{"compound": "TiNbO4", "space_group": "P-421m, #113", "system": "(1 0 0)-oriented surface, 7.0 Å film", "method": "DFT-LDA", "remark": "doubtful", "density of states within about 0.2 eV of the Fermi level [states/eV per atom]": 0.230}
{"compound": "Ti3AlC", "space_group": "Pm-3m, #221", "method": "DFT-LDA", "density of states within about 0.4 eV of the Fermi level [states/eV per atom]": 0.677}
{"compound": "NiAl (nickel monoaluminide)", "space_group": "P213, #198", "system": "(0 0 1)-oriented surface, 11.6 Å film", "method": "GGA-PBE", "mean distance to the nearest neighbour [Å]": 2.415, "distance between the film's outermost nuclei [Å]": 9.972, "shortest distance between two atoms [Å]": 2.373}
{"compound": "ZrTiCS", "space_group": "R3m", "method": "PET-MAD-S 1.6 (machine-learned potential)", "elastic constant C44 [GPa]": 123.7, "Poisson's ratio (Hill average)": 0.223, "longitudinal speed of sound in a polycrystal [km/s]": 7.544, "transverse speed of sound in a polycrystal [km/s]": 4.504, "elastic Debye temperature [K]": 613.7}
{"compound": "ZrTiSi4", "space_group": "Amm2, #38", "system": "Al_Si (site 4 of 4), 1 in 20", "method": "r²SCAN", "remark": "doubtful: the average over energy may be far from the value at the Fermi level itself, and can even change the other way", "density of states within about 0.4 eV of the Fermi level [states/eV per atom]": 0.243}
{"compound": "CoIr3Si4", "space_group": "Pm, #6", "method": "DFT-LDA", "volume [Å³/atom]": 13.2}
{"compound": "SnGeBi4Te8", "space_group": "Cm", "method": "SevenNet-l3i5+D3(BJ) (machine-learned potential)", "formation energy [eV/atom]": -0.23}
{"compound": "ZrTi3GaAl3", "space_group": "Pm", "method": "r²SCAN", "density of states within about 0.4 eV of the Fermi level [states/eV per atom]": 0.739, "energy of mixing from Ti4GaAl3 and Zr4GaAl3 in the Pmmm structure [meV/atom]": 21.79}
{"compound": "AuAg3", "space_group": "P-6m2, #187", "system": "V_Au^×, 36-atom cell, Ag-rich", "method": "GGA-PBE", "remark": "doubtful: it includes the strain energy of another functional's geometry", "formation energy [eV]": 0.73}
{"compound": "SnGeSi2O8", "space_group": "Pm, #6", "system": "Bi_Sn, 1 in 4", "method": "DFT-LDA", "remark": "doubtful: the moment doesn't fit the electron count, so bands are partly filled on this k-mesh", "net spin moment of the cell [μB]": 0.889, "largest spin moment on one atom [μB]": 0.180}
{"compound": "CoCuAs4", "space_group": "P-1, #2", "system": "(1 1 0)-oriented surface, 11.6 Å film", "method": "PW91", "remark": "doubtful: it includes the strain energy of another functional's geometry", "surface energy [J/m2]": 0.41}
{"compound": "ZnGeN2 (zinc germanium nitride)", "space_group": "P3m1, #156", "system": "Sb_Ge, 1 in 9", "method": "PBE0", "remark": "doubtful: the moment doesn't fit the electron count, so bands are partly filled on this k-mesh", "computed gap between filled and empty levels [eV]": 0.000, "net spin moment of the cell [μB]": 0.750, "largest spin moment on one atom [μB]": 0.126}
{"compound": "In3P2As", "space_group": "Cm, #8", "method": "GGA-PBEsol", "mean distance from In to its 4 nearest neighbours [Å]": 2.571}
{"compound": "Nb2As3P", "space_group": "Cm, #8", "system": "(0 1 0)-oriented surface, 10.0 Å film", "method": "r²SCAN", "surface energy [J/m2]": 1.70}
{"compound": "InAlO3", "space_group": "Cm, #8", "method": "r²SCAN", "electron effective mass [m_e]": 0.30}
{"compound": "MgZnO2", "space_group": "P3m1, #156", "system": "(11-20)-oriented surface, 6.5 Å film", "method": "revPBE", "ionization potential [eV]": 5.68}